First-principles data

compound, space group, system, theory, result, observed
In₃Al₂P₄As, "R3m, No. 160", -, PET-OMat-S (machine-learned potential), volume per atom 24.6 Å³/atom, -
InAlPAs, "Pm, No. 6", "Ge(As) center (site 2 of 3), substituted fraction x = 1/6", DFT (PBE), substitutional energy 1.58 eV, -
2H-silicon carbide, -, -, DFT (LDA), calculated electronic band gap 2.19 eV, "band gap 3.33 eV (2H, indirect)"
ordered MoS₀.₅Se₁.₅, "Imm2, No. 44", "neutral Vac(Mo) center (next to 2 S and 4 Se), 24-atom cell, chemical potentials of the pure elements", PET-OMat-S+D3(BJ) (machine-learned potential), ΔEf 5.41 eV, -
Si₂CGe, "P3m1, No. 156", "(112̄0)-oriented surface, d_slab = 6.8 Å", DFT (PBE), E_vac − E_VBM 4.49 eV, -
Fe₂CoNi, "Imm2, No. 44", -, PET-OMat-S (machine-learned potential), incompressibility 146 GPa, -
Hf₂NP, "R3̄m, No. 166", -, DFT (LDA), mean density of states in a window of roughly ±0.4 eV centred on EF 0.267 states/eV per atom, -
Ag, Fm-3m, "neutral Ag interstitial, 27-atom cell, from the pure elements", SCC-DFTB (tight binding), ΔEf 2.29 eV, -